| compound | space group | case | functional | result |
|---|---|---|---|---|
| pyrochlore La2Zr2O7 | - | Ga substituting for Zr, substitution level 1/8 | GGA-PBEsol | net spin magnetization integrated over the cell 0.978 Bohr magnetons; largest single-site spin moment (m_max) 0.145 Bohr magnetons |
| Ga4As3P | P-43m | - | DFT-LDA | cell volume per atom 21.6 Å^3/atom |
| CoPt2Cu | Pmmm | (110) surface, 8.6 Å film | SevenNet-l3i5 (machine-learned potential) | surface energy per unit area 1.61 J/m^2 |
| Co3Ni2Si10 | C2/m | neutral vacancy on the Si sublattice (site 2 of 5), 45-atom host supercell | GGA-PBEsol | mean density of states in a window of roughly ±0.4 eV centred on EF 0.261 states/eV per atom |